Computed values

[r²SCAN] Sr₅Ru₃ [I4/mcm, No. 140]: formation energy = 0.42 eV/atom
[r²SCAN] FePtGe2 [Pmc21]: formation energy = -0.20 eV/atom
[r²SCAN] Ta2Cr3Pd7 [P-3m1]: formation energy = -0.20 eV/atom
[PBEsol] VRuAs [P6̄2m, No. 189]: formation energy = -0.32 eV/atom
[r2SCAN+U] Yb₂CuGe₄O₁₂ [P1̄, No. 2]: formation energy = -2.25 eV/atom
[r2SCAN+U] Mg5VO6 [C2/m]: formation energy = -2.88 eV/atom
[r²SCAN] Fe2TiGa [Fm-3m]: formation energy = -0.19 eV/atom
[r2SCAN+rVV10] Cr2IrSe5 [Pm]: formation energy = -0.62 eV/atom
[HSE06] YZnAsO [P4/nmm, No. 129]: formation energy = -1.96 eV/atom
[r²SCAN] LiFe₂Ni₃Sb₃ [Imm2, No. 44]: formation energy = -0.24 eV/atom
[r²SCAN] K3Ga3As4 [Pnna], no spin: formation energy = -0.55 eV/atom
[r2SCAN+rVV10] AlTiSe₃ [Pm, No. 6]: formation energy = -1.13 eV/atom
[r2SCAN+rVV10] Hf₂CO₂ [P3̄m1, No. 164]: formation energy = -2.66 eV/atom
[r2SCAN+U+rVV10] TiTaF7 [C2/m]: formation energy = -3.46 eV/atom
[PBEsol] NbCrMnGaC₂ [P6̄m2, No. 187]: formation energy = -0.31 eV/atom
[r²SCAN] Ca₃O₂ [Fddd, No. 70]: formation energy = -2.44 eV/atom
[r2SCAN+rVV10] TiMn₃RuP₄ [P2₁/m, No. 11]: formation energy = -0.71 eV/atom
[r²SCAN] Zn₄Te₃Se [I4̄2m, No. 121]: formation energy = -0.63 eV/atom
[r²SCAN] SrPdSi [P213]: formation energy = -0.81 eV/atom
[r2SCAN+rVV10] BiCu4O4 [P4/mmm]: formation energy = -0.75 eV/atom
[r2SCAN+rVV10] CdSn₂As₂ [I4₁/amd, No. 141]: formation energy = -0.09 eV/atom
[r²SCAN] Cu₂O₃ [C2/m, No. 12]: formation energy = -0.55 eV/atom
[r²SCAN] TiNbSn₂ [P6₃/mmc, No. 194]: formation energy = 0.02 eV/atom
[r2SCAN+rVV10] AgCuGeSe₃ [Cc, No. 9], no spin: formation energy = -0.24 eV/atom
[r²SCAN] AlPO₄ [I4₁, No. 80]: formation energy = -2.58 eV/atom; vs expt.: AlPO4 (phase not stated): formation enthalpy = -1733.8 kJ/mol (single crystal, 298 K)
[r²SCAN] Li2Cu2O3 [P21/m]: formation energy = -1.30 eV/atom
[r2SCAN+rVV10] Sc5Zr2S8 [I4/mmm]: formation energy = -2.07 eV/atom
[r2SCAN+U+rVV10] Co3TeO5 [P-1]: formation energy = -1.08 eV/atom
[r²SCAN] MnOs [Pm3̄m, No. 221]: formation energy = -0.05 eV/atom
[r2SCAN+U+rVV10] CsFe12Si16O48 [P1]: formation energy = -2.53 eV/atom
[r²SCAN] Sr4CoN3 [C2/m]: formation energy = -0.68 eV/atom
[r²SCAN] Cr₇Ge [Im3̄m, No. 229]: formation energy = 0.02 eV/atom